Simulation summary

DFT-PBEsol gives Pt2Mg3Ag3 (R-3m) (1 + 1 superlattice) (remark: doubtful: two programs disagree under PBEsol) a refractive index n (λ = 193 nm) of 1.093.

mBEEF predicts that orthorhombic YLuBiO2 (Cmmm, #65) (1/1 superlattice) has a refractive index n (λ = 193 nm) of 1.367 and an extinction coefficient κ (λ = 193 nm) of 1.326.